Simulation summary

## β-silicon carbide, Be_Si defect, 3C host, spin-1/2 center in the -1 charge state, symmetry close to C_3v
r²SCAN on HSE06 geometries results
net spin on all the Be atoms: 0.05 electrons
net spin on all the C atoms: 0.91 electrons
net spin on all the Si atoms: 0.04 electrons

## wurtzite gallium nitride, (Be_Ga–In_Ga) defect complex, q = 0, S = 1/2, approximately C1 symmetry
PBEsol on HSE06 geometries results
net spin on all the Be atoms: 0.00 electrons
net spin on all the Ga atoms: 0.00 electrons
net spin on all the In atoms: 0.00 electrons
net spin on all the N atoms: 0.99 electrons